First-principles data

- GaP (F-43m) with Ge replacing 1.56% of the P atoms (3.9×10²⁰ cm⁻³), periodically repeated neutral impurity with -43m point symmetry, at the pure host's r2SCAN lattice constants: DFT-r2SCAN (remark: not checked against measurements) mean radius R1 of the first coordination shell of Ge 2.390 Å, magnitude of the Ge off-centring from the lattice site 0.00 Å, average nearest-neighbor distance of the replaced atom in the undoped crystal 2.361 Å